Computed values

Formula	Space group	Method	Result
Sr$_{2}$CrMoO$_{6}$	C2/m	r²SCAN+U	hole eff. mass (b direction) 1.1 m_0; m$_{h}$* along c 1.2 m_0
K$_{2}$PbMnBr$_{6}$	R$\bar{3}$	r²SCAN+U+rVV10	hole effective mass m$_{h}$* in the (001) plane 2.4 m_0; m$_{h}$* along c 2.9 m_0